La2ZnRhO6 (P21/c), (11-3) surface, ending in O over 3 O by DFT (r2SCAN) -> E_vac − EF 5.2 eV
C14 MoBe2(0001) slab, outermost layer 3 Be, subsurface Mo by DFT (r2SCAN) -> E_vac − EF 4.9 eV